Computed values

Formula & Space group & System & Method & Result & experiment \\
\hline
tantalum monoboride (TaB) & Cmcm & - & rSCAN & mean density of states in a window of roughly ±0.2 eV centred on E_F 0.203 states/eV per atom; average v_F 6.690 10⁵ m/s & - \\
TiMo₂N & P4/nmm & - & PBEsol & mean density of states in a window of roughly ±0.2 eV centred on E_F 0.597 states/eV per atom; Voigt–Reuss–Hill shear modulus 126.6 GPa; Young's modulus (Voigt–Reuss–Hill average) 327.2 GPa; C11 449.3 GPa; C12 126.2 GPa; C13 180.9 GPa & - \\
Sc₂Co₄BCSi₂ & Amm2 & - & AM05 & mean density of states in a window of roughly ±0.2 eV centred on E_F 0.449 states/eV per atom & - \\
Ag₄SnSb & P4/mmm & (110) biaxial strain, ε = +1.5% & PBEsol & mean density of states in a window of roughly ±0.2 eV centred on E_F 0.338 states/eV per atom; average in-plane stress (tensile positive) 1.905 GPa & - \\
Sc₃PdNi₂ & P4/mmm & - & vdW-DF3-opt2 & mean density of states in a window of roughly ±0.2 eV centred on E_F 0.615 states/eV per atom & - \\
MoNbAl₂ & P4/mmm & - & OFR2 & mean density of states in a window of roughly ±0.2 eV centred on E_F 0.648 states/eV per atom; average v_F 5.439 10⁵ m/s & - \\
PdAuIn₂ & P3̄m1 & +3% (0001) biaxial strain, out-of-plane dimension fixed & PBEsol & mean density of states in a window of roughly ±0.2 eV centred on E_F 0.420 states/eV per atom; average v_F 9.231 10⁵ m/s; energy relative to the unstrained structure 21.59 meV per atom; average in-plane stress (tensile positive) 5.058 GPa & - \\
CaPdGaGe & R3m & - & rVV10 & mean density of states in a window of roughly ±0.2 eV centred on E_F 0.458 states/eV per atom; average v_F 5.782 10⁵ m/s & - \\
rock-salt hafnium monocarbide & Fm3̄m & (111) biaxial strain, ε = +2% & LDA+SOC & mean density of states in a window of roughly ±0.2 eV centred on E_F 0.147 states/eV per atom & - \\
Nb₃Cu & Pm3̄n & - & WC & mean density of states in a window of roughly ±0.2 eV centred on E_F 1.404 states/eV per atom & - \\
AgAl₇ & Pmmm & - & GAM & mean density of states in a window of roughly ±0.2 eV centred on E_F 0.408 states/eV per atom & - \\
SrPtCu & P6̄m2 & constrained to the SrPtZn lattice & mBEEF & mean density of states in a window of roughly ±0.2 eV centred on E_F 0.355 states/eV per atom; average v_F 7.117 10⁵ m/s & - \\
ScZr2MgN & P4/mmm & +1.6% biaxial strain in the (001) plane & HSE06 & mean density of states in a window of roughly ±0.2 eV centred on E_F 0.371 states/eV per atom; energy relative to the unstrained structure 8.322 meV per atom; average in-plane stress (tensile positive) 4.367 GPa & - \\
Rh₇In & Fm3̄m & - & TM & mean density of states in a window of roughly ±0.2 eV centred on E_F 1.055 states/eV per atom & - \\
Pb5Si3 & Cm & - & MS0 & mean density of states in a window of roughly ±0.2 eV centred on E_F 0.143 states/eV per atom & - \\
AlGeSi₆ & R3 & - & vdW-DF & mean density of states in a window of roughly ±0.2 eV centred on E_F 0.223 states/eV per atom & - \\
MnFeTe2 & P-4m2 & - & HSE06 & mean density of states in a window of roughly ±0.2 eV centred on E_F 0.280 states/eV per atom; spin polarization P close to the Fermi level 39.96 %; largest local spin magnetic moment μ_spin 4.063 μ_B & - \\
CoBi & P6₃/mmc & - & LDA & mean density of states in a window of roughly ±0.2 eV centred on E_F 0.759 states/eV per atom; average v_F 4.482 10⁵ m/s; Voigt–Reuss–Hill shear modulus 66.77 GPa; Young's modulus (Voigt–Reuss–Hill average) 172.3 GPa; C11 204.9 GPa; C12 97.35 GPa & - \\
Ta₃WCo₂ & Fmm2 & +1.5% (001) biaxial strain, out-of-plane dimension fixed & HSE06 & mean density of states in a window of roughly ±0.2 eV centred on E_F 0.599 states/eV per atom; energy relative to the unstrained structure 11.08 meV per atom; average in-plane stress (tensile positive) 7.753 GPa & - \\
SrAuZn₂Sn & I4mm & - & WC & mean density of states in a window of roughly ±0.2 eV centred on E_F 0.370 states/eV per atom & - \\
Pt2Si & I4/mmm & - & PBEsol & mean density of states in a window of roughly ±0.2 eV centred on E_F 0.250 states/eV per atom; average v_F 10.52 10⁵ m/s; orientationally averaged unscreened plasma frequency 7.220 eV; in-plane Drude plasma frequency 6.024 eV; unscreened plasma frequency along c 9.154 eV; ⟨ρλ⟩ (orientational average) 10.92 10⁻¹⁶ Ω m² & - \\
TiRhAl₂ & P4mm & - & PBEsol & mean density of states in a window of roughly ±0.2 eV centred on E_F 0.772 states/eV per atom; average v_F 2.336 10⁵ m/s; C11 144.6 GPa; C12 158.3 GPa; C13 133.7 GPa; C33 166.6 GPa & - \\
ScNi4Cu & F-43m & - & WC & mean density of states in a window of roughly ±0.2 eV centred on E_F 1.048 states/eV per atom & - \\
fluorite-type cobalt disilicide & - & +2% (111) biaxial strain, out-of-plane dimension fixed & LDA & mean density of states in a window of roughly ±0.2 eV centred on E_F 0.354 states/eV per atom; average v_F 7.301 10⁵ m/s; orientationally averaged unscreened plasma frequency 6.374 eV; in-plane Drude plasma frequency 6.343 eV; unscreened plasma frequency along c 6.436 eV; ⟨ρλ⟩ (orientational average) 9.342 10⁻¹⁶ Ω m² & unstrained CoSi2 (Fm-3m): plasma energy 5.8 eV (optical) \\
CuIn & P6₃/mmc & uniaxial ε_[11̄00] = +3%, ε_⊥ = 0 & HSE06 & mean density of states in a window of roughly ±0.2 eV centred on E_F 0.384 states/eV per atom; average v_F 12.02 10⁵ m/s; energy relative to the unstrained structure 6.148 meV per atom; uniaxial stress (tension positive) 2.886 GPa & - \\
Re2CoGa & F-43m & - & LDA & mean density of states in a window of roughly ±0.2 eV centred on E_F 0.605 states/eV per atom; average v_F 2.771 10⁵ m/s; spin polarization P close to the Fermi level -1.45 %; largest local spin magnetic moment μ_spin 1.254 μ_B & - \\
ScRuCo2C & P4/mmm & -1% biaxial strain in the (001) plane & r²SCAN & mean density of states in a window of roughly ±0.2 eV centred on E_F 0.421 states/eV per atom; spin polarization P close to the Fermi level -10.55 %; largest local spin magnetic moment μ_spin 0.910 μ_B; energy relative to the unstrained structure 3.157 meV per atom; average in-plane stress (tensile positive) -3.970 GPa & - \\
Ba3Sr & Cmmm & - & LDA & mean density of states in a window of roughly ±0.2 eV centred on E_F 1.215 states/eV per atom & - \\
Si₂CGe & P6₃mc & - & LDA & mean density of states in a window of roughly ±0.2 eV centred on E_F 0.184 states/eV per atom & - \\
TiIn & P4/mmm & - & PBEsol+SOC & mean density of states in a window of roughly ±0.2 eV centred on E_F 0.830 states/eV per atom & - \\
Hf₂ZrVN₄ & P6̄m2 & - & TM & mean density of states in a window of roughly ±0.2 eV centred on E_F 0.538 states/eV per atom & - \\
FeCu₄S₄ & I4̄2m & at p = 3 GPa & PBEsol & mean density of states in a window of roughly ±0.2 eV centred on E_F 0.344 states/eV per atom; spin polarization P close to the Fermi level 79.69 %; largest local spin magnetic moment μ_spin 2.854 μ_B & - \\